| Crystal | Space group | Functional | Result |
|---|---|---|---|
| LaAuSn2 | Immm | r2SCAN meta-GGA | Sn 5s electron count per atom (filled states) 1.5; normalized first moment of the occupied Sn 5s projected density of states about EF -7.76 eV; Sn 5p electron count per atom (filled states) 2.8; normalized first moment of the occupied Sn 5p projected density of states about EF -3.19 eV |
| Tl2PbTe2 | R-3m | r2SCAN+rVV10 | Tl 6s electron count per atom (filled states) 1.7; occupied Tl 6s band center relative to the valence band maximum -5.66 eV; Tl 6p electron count per atom (filled states) 1.3; Pb 6s electron count per atom (filled states) 1.9; occupied Pb 6s band center relative to the valence band maximum -7.94 eV; Pb 6p electron count per atom (filled states) 1.8 |
| Ag2NiGaF7 | Imma | r2SCAN+U | Ag 4d electron count per atom (filled states) 10; occupied Ag 4d band center relative to the valence band maximum -0.91 eV; Ni 3d electron count per atom (filled states) 8.1; occupied Ni 3d band center relative to the valence band maximum -2.49 eV; Ga 4s electron count per atom (filled states) 0.4; occupied Ga 4s band center relative to the valence band maximum -7.69 eV |
| Ti2TaNb | Cmcm | r2SCAN meta-GGA | Ti 3d electron count per atom (filled states) 2.9; normalized first moment of the occupied Ti 3d projected density of states about EF -1.20 eV; Ta 5d electron count per atom (filled states) 4.1; normalized first moment of the occupied Ta 5d projected density of states about EF -1.63 eV; Nb 4d electron count per atom (filled states) 4.5; normalized first moment of the occupied Nb 4d projected density of states about EF -1.61 eV |
| Cu14AuSn | Amm2 | r2SCAN meta-GGA | Sn 5p electron count per atom (filled states) 3.3; normalized first moment of the occupied Sn 5p projected density of states about EF -4.64 eV |
| C10H14Cl2N4O7P2 | C2/c | r2SCAN+rVV10 | C 2p electron count per atom (filled states) 2.6; occupied C 2p band center relative to the valence band maximum -5.62 eV; H 1s electron count per atom (filled states) 0.5; occupied H 1s band center relative to the valence band maximum -7.17 eV; P 3p electron count per atom (filled states) 1.1; occupied P 3p band center relative to the valence band maximum -6.07 eV |
| V3CrIn2C2 | P3m1 | r2SCAN meta-GGA | In 5p electron count per atom (filled states) 2.3; normalized first moment of the occupied In 5p projected density of states about EF -3.61 eV; C 2p electron count per atom (filled states) 3.3; normalized first moment of the occupied C 2p projected density of states about EF -4.56 eV |
| V2RhC | P63/mmc | r2SCAN meta-GGA | V 3d electron count per atom (filled states) 3.8; normalized first moment of the occupied V 3d projected density of states about EF -2.78 eV; Rh 4d electron count per atom (filled states) 8.2; normalized first moment of the occupied Rh 4d projected density of states about EF -2.98 eV; C 2p electron count per atom (filled states) 3.3; normalized first moment of the occupied C 2p projected density of states about EF -4.76 eV |
| Cs8Au4Br3Cl | R-3m | r2SCAN+rVV10 | Cs 5p electron count per atom (filled states) 6.0; occupied Cs 5p band center relative to the valence band maximum -7.37 eV; Au 5d electron count per atom (filled states) 10; occupied Au 5d band center relative to the valence band maximum -1.12 eV; Br 4p electron count per atom (filled states) 5.8; occupied Br 4p band center relative to the valence band maximum -1.46 eV |
| Pd8SnSi2 | C2/m | r2SCAN meta-GGA | Pd 4d electron count per atom (filled states) 9.3; normalized first moment of the occupied Pd 4d projected density of states about EF -3.18 eV; Sn 5s electron count per atom (filled states) 1.4; normalized first moment of the occupied Sn 5s projected density of states about EF -7.98 eV; Sn 5p electron count per atom (filled states) 2.6; normalized first moment of the occupied Sn 5p projected density of states about EF -3.60 eV |
| YMg2 | Fd-3m | r2SCAN meta-GGA | Y 4d electron count per atom (filled states) 2.4; normalized first moment of the occupied Y 4d projected density of states about EF -1.16 eV |
| BaPdPtSn2 | I-4m2 | r2SCAN meta-GGA | Sn 5s electron count per atom (filled states) 1.5; normalized first moment of the occupied Sn 5s projected density of states about EF -7.53 eV; Sn 5p electron count per atom (filled states) 2.9; normalized first moment of the occupied Sn 5p projected density of states about EF -2.87 eV |